DFT results

compound  space group  system  theory  remark  result
wurtzite AlN  -  zirconium on the aluminum site neighboring hafnium on the aluminum site, charge -1, spin 1/2, about Cs symmetry, nucleus: Al with 4 N at 1.87 to 1.89 Å, 2.82 Å from the atom with the most spin, mean of 2 alike  PBEsol on HSE06 geometries  -  quadrupole coupling eQVzz/h of ²⁷Al -3.17 MHz; net spin on the atom (in its Voronoi cell) 0.049 electrons
sapphire (Al2O3)  -  gold in an interstitial position, charge 0, spin 1/2, about C1 symmetry, nucleus: Al with 5 O at 1.77 to 1.99 Å, 2.41 Å from the atom with the most spin  HSE06 hybrid DFT  this charge is never the stable one; the sign means little, as η is near 1  quadrupole coupling eQVzz/h of ²⁷Al 5.78 MHz; field-gradient asymmetry η 0.93
monoclinic HfO2  P21/c, monoclinic  tungsten on the hafnium site neighboring aluminum on the hafnium site, charge -1, spin 1, about C1 symmetry, nucleus: Al with 6 O at 1.85 to 2.12 Å, part of the defect, 3.35 Å from the atom with the most spin  HSE06 hybrid DFT  the sign means little, as η is near 1  quadrupole coupling eQVzz/h of ²⁷Al 2.52 MHz; field-gradient asymmetry η 0.95
bixbyite In2O3  -  aluminum on the indium site neighboring aluminum on the indium site, charge +1, spin 1/2, on the In site with 6 O at a mean 2.18 Å and the In site with 6 O at a mean 2.19 Å, about C1 symmetry, nucleus: Al with 5 O at 1.84 to 1.95 Å, part of the defect, 2.85 Å from the atom with the most spin  DD-PBE0 on HSE06 geometries  -  quadrupole coupling eQVzz/h of ²⁷Al 6.36 MHz; net spin on the atom (in its Voronoi cell) -0.001 electrons
diamond cubic Si  Fd-3m  Al on Si's site next to Se on Si's site, charge 0, spin 1/2, about C3v symmetry, nucleus: Al with 3 Si at 2.41 Å and 1 Se at 2.55 Å, part of the defect, 4.04 Å from the atom with the most spin  HSE06 hybrid DFT  probably depends on the cell's size  quadrupole coupling eQVzz/h of ²⁷Al 19.3 MHz; field-gradient asymmetry η 0.00; net spin on the atom (in its Voronoi cell) 0.024 electrons; net p spin on the atom (in its PAW sphere) 0.005 electrons
h-BN  P63/mmc  Al on B's site next to O on N's site, at the measured lattice, charge 0, spin 1/2, about Cs symmetry, nucleus: Al with 3 N at 1.78 to 2.26 Å and 1 O at 1.88 Å, part of the defect, 2.34 Å from the atom with the most spin  DD-PBE0 on HSE06 geometries  -  quadrupole coupling eQVzz/h of ²⁷Al 18.4 MHz; net spin on the atom (in its Voronoi cell) 0.265 electrons
α-quartz SiO2  P3221  Al on Si's site next to interstitial Na, charge -1, spin 1/2, about C1 symmetry, nucleus: Al with 4 O at 1.71 to 1.78 Å, part of the defect, 3.24 Å from the atom with the most spin  DD-PBE0 on HSE06 geometries  this charge is never the stable one  quadrupole coupling eQVzz/h of ²⁷Al 6.82 MHz; net spin on the atom (in its Voronoi cell) 0.001 electrons
rutile TiO2  P42/mnm, tetragonal  gallium on the titanium site neighboring aluminum on the titanium site, charge -1, spin 1/2, about C1 symmetry, nucleus: Al with 6 O at 1.86 to 1.96 Å, part of the defect, 1.96 Å from the atom with the most spin  PBEsol on HSE06 geometries  this charge is never the stable one  quadrupole coupling eQVzz/h of ²⁷Al -3.30 MHz; net spin on the atom (in its Voronoi cell) -0.004 electrons